Calculated properties

We ran PW91 on Ga incorporated on the Fe sublattice (Ga_Fe) in a sheet of FeI2 (14.3% Ga-doped, at an in-plane biaxial strain of +0.5%) (remark: not the ground state; doubtful: the average over energy may be far from the value at the Fermi level itself, and can even change the other way) and found that its average DOS within approximately ±0.4 eV of the Fermi level is 0.827 states/eV per atom.
When a neutral vacancy on the C sublattice (V_C) in HfZr3CN3 (Amm2, no. 38) (cell size N_atoms = 32) is calculated with PBEsol, the average DOS within approximately ±0.4 eV of the Fermi level is 0.301 states/eV per atom.
We ran PBE on Si3C (P-4m2) and found that its average DOS within approximately ±0.4 eV of the Fermi level is 0.121 states/eV per atom.
When a neutral vanadium antisite on the Nb site in NbVN2 (Pmm2, no. 25) (cell size N_atoms = 32) is calculated with PBEsol, the average DOS within approximately ±0.4 eV of the Fermi level is 0.186 states/eV per atom.
We ran PBEsol on TiV3O8 (C2/m, no. 12) and found that its average DOS within approximately ±0.4 eV of the Fermi level is 0.504 states/eV per atom, its spin polarization near the Fermi level is 78.86 % and its maximum atom-resolved spin moment is 0.769 μ_B.
When TaSi2 (P3212) is calculated with PBEsol, the average DOS within approximately ±0.4 eV of the Fermi level is 0.306 states/eV per atom.
We ran WC on Al incorporated on the Si sublattice (Al_Si) in Si4Ge3C (P-43m, no. 215) (Al doping level: 25%) and found that its average DOS within approximately ±0.4 eV of the Fermi level is 0.275 states/eV per atom.
When a neutral Pt-on-Fe antisite in FePt2Ni (P4/mmm) (32-atom cell) is calculated with r²SCAN, the average DOS within approximately ±0.4 eV of the Fermi level is 0.639 states/eV per atom, the spin polarization near the Fermi level is -47.42 %, the net spin magnetisation per cell is 36.89 μ_B and the maximum atom-resolved spin moment is 3.451 μ_B.
We ran PBE on AlB2-type YB2 and found that its average DOS within approximately ±0.4 eV of the Fermi level is 0.334 states/eV per atom.
We ran LDA on Hf substituting for Ti in ZrTiTe4 (P2/m) (1 in 4) and found that its average DOS within approximately ±0.4 eV of the Fermi level is 0.416 states/eV per atom.
We ran PBE+D3(BJ) on HfTiMo2S4Te4 (P3m1, no. 156) and found that its average DOS within approximately ±0.4 eV of the Fermi level is 0.432 states/eV per atom.
When Cl incorporated on the O sublattice (Cl_O) (next to 4 Ni) in AuNiO2 (P-4m2, no. 115) (Cl doping level: 6.25%) is calculated with BLYP, the average DOS within approximately ±0.4 eV of the Fermi level is 0.654 states/eV per atom.
We ran PBEsol on a neutral vacancy on the Si sublattice (V_Si) (site 5 of 5) in NbW2GeSi5 (Cm, no. 8) (cell size N_atoms = 27) and found that its average DOS within approximately ±0.4 eV of the Fermi level is 0.357 states/eV per atom.
When W3ReS6Se2 (Cm, no. 8) is calculated with LDA (remark: doubtful), the average DOS within approximately ±0.4 eV of the Fermi level is 0.291 states/eV per atom.
We ran TPSS on AlB2-type ScB2 and found that its average DOS within approximately ±0.4 eV of the Fermi level is 0.293 states/eV per atom.
We ran vdW-DF2 on MoVS3Se (P3m1) and found that its average DOS within approximately ±0.4 eV of the Fermi level is 0.277 states/eV per atom, its spin polarization near the Fermi level is -32.51 % and its maximum atom-resolved spin moment is 0.834 μ_B.
We ran PBE on a neutral vacancy on the Nb sublattice (V_Nb) in TaNbCN (P3m1, no. 156) (cell size N_atoms = 36) and found that its average DOS within approximately ±0.4 eV of the Fermi level is 0.502 states/eV per atom.
When Al incorporated on the Pb sublattice (Al_Pb) (8-fold site) in shandite-type Co3Pb2S2 (R-3m, no. 166) (Al doping level: 25%) is calculated with LDA, the average DOS within approximately ±0.4 eV of the Fermi level is 0.715 states/eV per atom, the net spin magnetisation per cell is 0.000 μ_B, the maximum atom-resolved spin moment is 0.000 μ_B and the spin polarization near the Fermi level is 3.05 %.
When neutral interstitial P (P_i) in P (Cmce, no. 64) (cell size N_atoms = 48) is calculated with PBE+D3(BJ), the average DOS within approximately ±0.4 eV of the Fermi level is 0.136 states/eV per atom.
When a neutral Te vacancy in TiMoSe2Te2 (P-6m2) (24-atom cell) is calculated with LDA, the average DOS within approximately ±0.4 eV of the Fermi level is 0.454 states/eV per atom.
We ran PBE on Nb substituting for Ta in L12 TaCo3 (Pm-3m) (1 in 8) and found that its average DOS within approximately ±0.4 eV of the Fermi level is 1.052 states/eV per atom.
When MnFePtNi9 (Amm2, no. 38) is calculated with PBE, the average DOS within approximately ±0.4 eV of the Fermi level is 1.141 states/eV per atom, the spin polarization near the Fermi level is -34.65 % and the maximum atom-resolved spin moment is 3.146 μ_B.
We ran PBEsol on MnFeCoGa (F-43m, no. 216) and found that its average DOS within approximately ±0.4 eV of the Fermi level is 0.856 states/eV per atom, its spin polarization near the Fermi level is 72.78 % and its maximum atom-resolved spin moment is 2.447 μ_B.
When As incorporated on the C sublattice (As_C) (next to 3 Nb and 1 Si) in NbSiC2 (P63mc, no. 186) (sublattice concentration 1/16) is calculated with r2SCAN+D3(BJ)-ATM, the average DOS within approximately ±0.4 eV of the Fermi level is 0.378 states/eV per atom.